[MEAM (force field)] PtNi5 (Pmmm, #47), -1% uniaxial strain along [001]: mean atomic volume = 11.6 Å³ per atom
[LDA] ZrMoS4 (P-6m2), +1.6% uniaxial strain along [0001], other dimensions held (remark: doubtful): DOS within ~0.2 eV of E_F = 0.174 states/eV per atom
[r2SCAN+rVV10] BaSr2Nb3O9 (P4/mmm, #123) (remark: doubtful): DOS within ~0.4 eV of E_F = 0.234 states/eV per atom
[r2SCAN] TaWMo2P4 (Pmm2, #25), +0.8% biaxial strain in the (001) plane: lattice parameter a = 3.236 Å, cell length b = 3.280 Å, unit-cell edge length c = 11.25 Å, crystallographic density D_x = 9.463 g/cm3, average nearest-neighbor distance = 2.476 Å, d_min(Mo–first shell) = 2.466 Å